With r2SCAN+U, we obtain for GdVO4 [I41/amd] a formation energy of a surface O vacancy of 4.69 eV.